DFT results

- Zr3Ge3N8 in R3, neutral Ge vacancy, 28-atom cell: GGA-PBEsol average displacement of first-nearest-neighbor atoms away from the defect site 0.297 Å, maximum change in position of a host atom 0.962 Å
- Br2Cl6Li6V in Fm-3m: rSCAN (remark: doubtful: it includes the strain energy of another functional's geometry) mixing enthalpy with respect to Fm-3m Li6VCl8 and Fm-3m Li6VBr8 11.17 meV/atom